Calculated properties

* B3 beryllium selenide, under 10 GPa: GW (G₀W₀@PBE) computed direct band gap 6.417 eV; vs measured: BeSe (zincblende, F-43m) at ambient pressure: smallest direct gap 5.5 eV (direct gap at zone centre)
* BeSeTeZn [R3m, no. 160], under uniaxial strain of +1% in the [0001] direction: DFT (PBEsol) computed direct band gap 1.397 eV